DFT results

With HSE06, we obtain for Ba2C2Br (C2/c) an electronic DOS in a window of about ±0.2 eV centered on the Fermi energy of 0.368 states/eV per atom.